Relaxed structures from a DFT study of Al3Sc (Pm-3m); L12 structure, in shear on (110) along [1-10]

They can include metastable forms, forms that only their symmetry keeps from distorting, and reference structures, such as a clean host or a free molecule. Many lattices were held, and may come from another functional.

The crystal (Al3Sc), relaxed in r2SCAN with its shear strain held at 1.4% and its other strains free:
{"group": "P2/m", "cell": {"a": 4.054, "b": 4.084, "c": 4.111, "beta": 90.01}, "sites": [["Al", "1e", 0.5, 0.5, 0], ["Al", "1f", 0, 0.5, 0.5], ["Al", "1g", 0.5, 0, 0.5], ["Sc", "1a", 0, 0, 0]]}

The crystal (Al3Sc), relaxed in r2SCAN with its shear strain held at 3.5% and its other strains free:
{"group": "P2/m", "cell": {"a": 4.012, "b": 4.086, "c": 4.155, "beta": 90.07}, "sites": [["Al", "1e", 0.5, 0.5, 0], ["Al", "1f", 0, 0.5, 0.5], ["Al", "1g", 0.5, 0, 0.5], ["Sc", "1a", 0, 0, 0]]}

The crystal (Al3Sc), relaxed in r2SCAN with its shear strain held at 7% and its other strains free:
{"group": "P2/m", "cell": {"a": 3.941, "b": 4.095, "c": 4.227, "beta": 90.27}, "sites": [["Al", "1e", 0.5, 0.5, 0], ["Al", "1f", 0, 0.5, 0.5], ["Al", "1g", 0.5, 0, 0.5], ["Sc", "1a", 0, 0, 0]]}

The crystal (Al3Sc), relaxed in r2SCAN with its shear strain held at 10.5% and its other strains free:
{"group": "P2/m", "cell": {"a": 3.873, "b": 4.11, "c": 4.3, "beta": 90.62}, "sites": [["Al", "1e", 0.5, 0.5, 0], ["Al", "1f", 0, 0.5, 0.5], ["Al", "1g", 0.5, 0, 0.5], ["Sc", "1a", 0, 0, 0]]}

The crystal (Al3Sc), relaxed in r2SCAN with its shear strain held at 14% and its other strains free:
{"group": "P2/m", "cell": {"a": 3.808, "b": 4.128, "c": 4.376, "beta": 91.07}, "sites": [["Al", "1e", 0.5, 0.5, 0], ["Al", "1f", 0, 0.5, 0.5], ["Al", "1g", 0.5, 0, 0.5], ["Sc", "1a", 0, 0, 0]]}

The crystal (Al3Sc), relaxed in r2SCAN with its shear strain held at 17.5% and its other strains free:
{"group": "P2/m", "cell": {"a": 3.748, "b": 4.148, "c": 4.455, "beta": 91.7}, "sites": [["Al", "1e", 0.5, 0.5, 0], ["Al", "1f", 0, 0.5, 0.5], ["Al", "1g", 0.5, 0, 0.5], ["Sc", "1a", 0, 0, 0]]}

The crystal (Al3Sc), relaxed in r2SCAN with its shear strain held at 21% and its other strains free:
{"group": "P2/m", "cell": {"a": 3.691, "b": 4.173, "c": 4.534, "beta": 92.55}, "sites": [["Al", "1e", 0.5, 0.5, 0], ["Al", "1f", 0, 0.5, 0.5], ["Al", "1g", 0.5, 0, 0.5], ["Sc", "1a", 0, 0, 0]]}

The crystal (Al3Sc), relaxed in r2SCAN with its shear strain held at 19.25% and its other strains free:
{"group": "P2/m", "cell": {"a": 3.722, "b": 4.157, "c": 4.497, "beta": 92.18}, "sites": [["Al", "1e", 0.5, 0.5, 0], ["Al", "1f", 0, 0.5, 0.5], ["Al", "1g", 0.5, 0, 0.5], ["Sc", "1a", 0, 0, 0]]}

The crystal (Al3Sc), relaxed in PBEsol with its shear strain held at 1.4% and its other strains free:
{"group": "P2/m", "cell": {"a": 4.044, "b": 4.074, "c": 4.101, "beta": 90.01}, "sites": [["Al", "1e", 0.5, 0.5, 0], ["Al", "1f", 0, 0.5, 0.5], ["Al", "1g", 0.5, 0, 0.5], ["Sc", "1a", 0, 0, 0]]}

The crystal (Al3Sc), relaxed in PBEsol with its shear strain held at 3.5% and its other strains free:
{"group": "P2/m", "cell": {"a": 4.002, "b": 4.076, "c": 4.144, "beta": 90.07}, "sites": [["Al", "1e", 0.5, 0.5, 0], ["Al", "1f", 0, 0.5, 0.5], ["Al", "1g", 0.5, 0, 0.5], ["Sc", "1a", 0, 0, 0]]}

The crystal (Al3Sc), relaxed in PBEsol with its shear strain held at 7% and its other strains free:
{"group": "P2/m", "cell": {"a": 3.933, "b": 4.085, "c": 4.217, "beta": 90.28}, "sites": [["Al", "1e", 0.5, 0.5, 0], ["Al", "1f", 0, 0.5, 0.5], ["Al", "1g", 0.5, 0, 0.5], ["Sc", "1a", 0, 0, 0]]}

The crystal (Al3Sc), relaxed in PBEsol with its shear strain held at 10.5% and its other strains free:
{"group": "P2/m", "cell": {"a": 3.865, "b": 4.1, "c": 4.291, "beta": 90.62}, "sites": [["Al", "1e", 0.5, 0.5, 0], ["Al", "1f", 0, 0.5, 0.5], ["Al", "1g", 0.5, 0, 0.5], ["Sc", "1a", 0, 0, 0]]}

The crystal (Al3Sc), relaxed in PBEsol with its shear strain held at 14% and its other strains free:
{"group": "P2/m", "cell": {"a": 3.8, "b": 4.12, "c": 4.366, "beta": 91.1}, "sites": [["Al", "1e", 0.5, 0.5, 0], ["Al", "1f", 0, 0.5, 0.5], ["Al", "1g", 0.5, 0, 0.5], ["Sc", "1a", 0, 0, 0]]}

The crystal (Al3Sc), relaxed in PBEsol with its shear strain held at 17.5% and its other strains free:
{"group": "P2/m", "cell": {"a": 3.742, "b": 4.139, "c": 4.447, "beta": 91.73}, "sites": [["Al", "1e", 0.5, 0.5, 0], ["Al", "1f", 0, 0.5, 0.5], ["Al", "1g", 0.5, 0, 0.5], ["Sc", "1a", 0, 0, 0]]}

The crystal (Al3Sc), relaxed in PBEsol with its shear strain held at 21% and its other strains free:
{"group": "P2/m", "cell": {"a": 3.686, "b": 4.166, "c": 4.526, "beta": 92.58}, "sites": [["Al", "1e", 0.5, 0.5, 0], ["Al", "1f", 0, 0.5, 0.5], ["Al", "1g", 0.5, 0, 0.5], ["Sc", "1a", 0, 0, 0]]}

The crystal (Al3Sc), relaxed in PBEsol with its shear strain held at 18.55% and its other strains free:
{"group": "P2/m", "cell": {"a": 3.727, "b": 4.144, "c": 4.473, "beta": 92.05}, "sites": [["Al", "1e", 0.5, 0.5, 0], ["Al", "1f", 0, 0.5, 0.5], ["Al", "1g", 0.5, 0, 0.5], ["Sc", "1a", 0, 0, 0]]}

The crystal (Al3Sc), relaxed in RPBE with its shear strain held at 1.4% and its other strains free:
{"group": "P2/m", "cell": {"a": 4.107, "b": 4.136, "c": 4.165, "beta": 90.01}, "sites": [["Al", "1e", 0.5, 0.5, 0], ["Al", "1f", 0, 0.5, 0.5], ["Al", "1g", 0.5, 0, 0.5], ["Sc", "1a", 0, 0, 0]]}

The crystal (Al3Sc), relaxed in RPBE with its shear strain held at 3.5% and its other strains free:
{"group": "P2/m", "cell": {"a": 4.064, "b": 4.139, "c": 4.209, "beta": 90.07}, "sites": [["Al", "1e", 0.5, 0.5, 0], ["Al", "1f", 0, 0.5, 0.5], ["Al", "1g", 0.5, 0, 0.5], ["Sc", "1a", 0, 0, 0]]}

The crystal (Al3Sc), relaxed in RPBE with its shear strain held at 7% and its other strains free:
{"group": "P2/m", "cell": {"a": 3.994, "b": 4.148, "c": 4.283, "beta": 90.29}, "sites": [["Al", "1e", 0.5, 0.5, 0], ["Al", "1f", 0, 0.5, 0.5], ["Al", "1g", 0.5, 0, 0.5], ["Sc", "1a", 0, 0, 0]]}

The crystal (Al3Sc), relaxed in RPBE with its shear strain held at 10.5% and its other strains free:
{"group": "P2/m", "cell": {"a": 3.927, "b": 4.162, "c": 4.359, "beta": 90.65}, "sites": [["Al", "1e", 0.5, 0.5, 0], ["Al", "1f", 0, 0.5, 0.5], ["Al", "1g", 0.5, 0, 0.5], ["Sc", "1a", 0, 0, 0]]}

The crystal (Al3Sc), relaxed in RPBE with its shear strain held at 14% and its other strains free:
{"group": "P2/m", "cell": {"a": 3.864, "b": 4.179, "c": 4.438, "beta": 91.17}, "sites": [["Al", "1e", 0.5, 0.5, 0], ["Al", "1f", 0, 0.5, 0.5], ["Al", "1g", 0.5, 0, 0.5], ["Sc", "1a", 0, 0, 0]]}

The crystal (Al3Sc), relaxed in RPBE with its shear strain held at 17.5% and its other strains free:
{"group": "P2/m", "cell": {"a": 3.81, "b": 4.195, "c": 4.524, "beta": 91.99}, "sites": [["Al", "1e", 0.5, 0.5, 0], ["Al", "1f", 0, 0.5, 0.5], ["Al", "1g", 0.5, 0, 0.5], ["Sc", "1a", 0, 0, 0]]}

The crystal (Al3Sc), relaxed in RPBE with its shear strain held at 21% and its other strains free:
{"group": "P2/m", "cell": {"a": 3.753, "b": 4.221, "c": 4.605, "beta": 92.83}, "sites": [["Al", "1e", 0.5, 0.5, 0], ["Al", "1f", 0, 0.5, 0.5], ["Al", "1g", 0.5, 0, 0.5], ["Sc", "1a", 0, 0, 0]]}

The crystal (Al3Sc), relaxed in RPBE with its shear strain held at 24.5% and its other strains free:
{"group": "P2/m", "cell": {"a": 3.667, "b": 4.288, "c": 4.662, "beta": 92.86}, "sites": [["Al", "1e", 0.5, 0.5, 0], ["Al", "1f", 0, 0.5, 0.5], ["Al", "1g", 0.5, 0, 0.5], ["Sc", "1a", 0, 0, 0]]}

The crystal (Al3Sc), relaxed in RPBE with its shear strain held at 19.25% and its other strains free:
{"group": "P2/m", "cell": {"a": 3.785, "b": 4.203, "c": 4.567, "beta": 92.52}, "sites": [["Al", "1e", 0.5, 0.5, 0], ["Al", "1f", 0, 0.5, 0.5], ["Al", "1g", 0.5, 0, 0.5], ["Sc", "1a", 0, 0, 0]]}
